compound  symmetry  system  method  DOS within ~0.4 eV of E_F [states/eV per atom]
monoclinic Y3GeTe2  C2/m, No. 12  Te-site Cl (site 1 of 3), 1/12 substitution  HSE06  0.301